| Formula | Case | Method | Remark | Equilibrium trap charge state with the Fermi level at E_v of GaN [e] | Equilibrium charge state with E_F at the conduction band edge of GaN [e] |
|---|---|---|---|---|---|
| near-interface N vacancy in Al2O3/GaN(0001) | distance from interface 2 6.2 Å, within GaN, (000-1) N-face in contact with Al2O3 | TASK | one site in one model; shallow levels aren't counted | 1 | -1 |